LAK predicts that tetragonal Hf1 O4 Si1 in P-4m2 (remark: doubtful: it includes the strain energy of another functional's geometry) has a ΔH_f of -2.88 eV atom⁻¹. Measurements on Hf1 O4 Si1 (hafnon (zircon structure), I41/amd) find a formation enthalpy of -2050.6 kJ/mol, or -3.5422 eV/atom (298 K, drop solution calorimetry). PBE+D3(BJ) predicts that trigonal Se5 Sn4 Te3 in P3m1 has a ΔH_f of -0.13 eV atom⁻¹.